DFT-LDA run on ordered Hf0.5Ti0.5O2 (I41md) finished: calculated bandgap energy = 2.34 eV [measured: Hf0.5Ti0.5O2 (orthorhombic, Pbcn): optical gap = 3.42 eV (film, as deposited, indirect allowed transition, XPS Hf:Ti 0.48:0.52, optical absorption)]
HSE06@PBE run on Cd4Te3Se (P-43m) finished: calculated bandgap energy = 1.33 eV